Crystal  System  Method  Remark  Result
solid Sc(C7H9O2)3 (C7H9O2 has SMILES CC(=O)C1=C([O-])CCC1)  hypothetical molecular crystal built by substitution into the Al analogue's structure, P21/c, 4 f.u. per primitive cell  rev-vdW-DF2  this method missed its lab check on differences between like compounds; this functional's sublimation energies depend on the pseudopotentials  static sublimation energy without vibrational contributions 188.9 kJ/mol; enthalpy of sublimation at 298 K, estimated as the static sublimation energy minus 2RT 183.9 kJ/mol; E(unrelaxed isolated molecule) − E(crystal per molecule) 193.5 kJ/mol; energy of the gas-phase optimised molecule relative to the isolated molecule in its crystal conformation -4.6 kJ/mol
c-C(CF₃)CHC(CF₃)OSiO/Rh(111)  -  r²SCAN+rVV10//rev-vdW-DF2  the same calculation in rev-vdW-DF2 missed its lab check; the slab's lower magnetic state isn't used  E_f vs. HF(g), CH₄(g), H₂O(g), SiH₄(g) and H₂(g) 6.72 eV